DFT results

With r²SCAN ΔSCF on r²SCAN+rVV10 geometries, we obtain for a surface Al atom (bonded to 5 O, and to O of the adsorbate; 1.9 Å below the adsorbate-free surface's top heavy atom) beside intact adsorbed benzaldehyde on a-Al<sub>2</sub>O<sub>3</sub> with OH coverage of 7.2 nm⁻² (0.90 nm⁻² coverage) (remark: its lab check passed, but had no case like this; one small patch, and a learned potential made the glass; the surface is metastable, as it has a lower form) a core-level Al 2p3/2 binding-energy shift (relative to the substrate's own line) of 0.80 eV, an initial-state part of the Al 2p3/2 shift (relative to the substrate's own line) of 0.69 eV and a final-state (screening) part of the Al 2p3/2 shift (relative to the substrate's own line) of 0.11 eV.
Calculations on a surface Al atom (bonded to 6 Ru and 4 Al, and to O of the adsorbate; level with the adsorbate-free surface's top heavy atom) beside intact adsorbed acetylacetone (enol) on clean (110)-oriented RuAl surface (1.00 nm⁻² coverage) with RPBE ΔSCF on r²SCAN+rVV10 geometries (remark: its lab check passed, but had no case like this) yield a core-level Al 2p3/2 binding-energy shift (relative to the substrate's own line) of 0.63 eV.
Calculations on a surface Al atom (bonded to 6 Ni and 4 Al, and to O of the adsorbate; level with the adsorbate-free surface's top heavy atom; one of 2 alike) beside reacted N2O (split into N2 (on Ni) and O (on Al and Ni)) on clean (110)-oriented NiAl surface (1.08 nm⁻² coverage) with PBEsol ΔSCF on r²SCAN+rVV10 geometries (remark: its lab check passed, but had no case like this; other products may be lower) yield a core-level Al 2p3/2 binding-energy shift (relative to the substrate's own line) of 0.35 eV.
With r²SCAN ΔSCF on r²SCAN+rVV10 geometries, we obtain for an Al atom (in AlClH2N; bonded to N and Cl, and to 2 N of the surface) of the adsorbed product of the step N-AlMeCl* + NH3 → N-AlCl(NH2)* + CH4 (earlier: AlMe2Cl monomer binds at N-H and loses Me as CH4) on AlN(10-10), with one NH2 on each top Al and one H on each top N (coverage 1.08 per nm²) (remark: its lab check passed, but had no case like this; the product may have lower forms) a core-level Al 2p3/2 binding-energy shift (relative to the substrate's own line) of 0.70 eV, an initial-state part of the Al 2p3/2 shift (relative to the substrate's own line) of 0.27 eV and a final-state (screening) part of the Al 2p3/2 shift (relative to the substrate's own line) of 0.43 eV.